DFT results

[PET-OMat-S (machine-learned potential)] Ag2 Pd3 Sb1 in Cmmm: shear modulus (Hill average) = 32.43 GPa, Young's modulus (Hill average) = 89.01 GPa, Poisson's ratio (Hill average) = 0.372, longitudinal speed of sound in a polycrystal = 3.878 km/s, transverse speed of sound in a polycrystal = 1.748 km/s, elastic Debye temperature = 227.7 K